Calculated properties

## Zr2Ge, (100)-oriented film, around 8 Å in thickness
GAM results
density of states within about 0.2 eV of the Fermi level: 1.212 states/eV per atom

## Au5CuSn6 (space group P-31m), (10-10) surface, 19.3 Å film
DFT-PBEsol results
remark: doubtful
density of states within about 0.2 eV of the Fermi level: 0.414 states/eV per atom

## FeAl5 (space group Pmma), (001) facet, 20.8 Å thick film
DFT (r2SCAN) results
density of states within about 0.2 eV of the Fermi level: 0.375 states/eV per atom

## Pd5Ag4Zn (space group P4/mmm), (110) facet, 4.0 Å thick film
HSE12 results
density of states within about 0.2 eV of the Fermi level: 0.182 states/eV per atom

## TiMoSe4 (space group C2/m), sheet, 1 layer
rVV10 results
density of states within about 0.2 eV of the Fermi level: 0.636 states/eV per atom

## Pd2Ag7 (space group P-31m), (0001) surface, 20.8 Å film
hybrid DFT (HSE06) results
density of states within about 0.2 eV of the Fermi level: 0.241 states/eV per atom

## La2RuSi (space group R3m), (11-20) surface, 10.4 Å film
hybrid DFT (HSE06) results
density of states within about 0.2 eV of the Fermi level: 0.644 states/eV per atom

## VAu3 (space group P4/nmm), (100) facet, 7.8 Å thick film
DFT-PBEsol results
density of states within about 0.2 eV of the Fermi level: 0.575 states/eV per atom

## BaNiSn (space group P213), (001) surface, 13.7 Å film
DFT (r2SCAN) results
density of states within about 0.2 eV of the Fermi level: 0.445 states/eV per atom

## FeIr4Rh3 (space group C2/m), (010) facet, 4.0 Å thick film
DFT-PBEsol results
density of states within about 0.2 eV of the Fermi level: 1.297 states/eV per atom
spin polarisation near the Fermi level: 0.26 %
largest spin moment on one atom: 2.822 μB

## Zr2Al3 (space group Fdd2)
DFT (r2SCAN) results
density of states within about 0.2 eV of the Fermi level: 0.519 states/eV per atom

## Ca3RhGa3Ge2 (space group P-62m), (10-10) facet, 17.8 Å thick film
DFT-PBEsol results
density of states within about 0.2 eV of the Fermi level: 0.621 states/eV per atom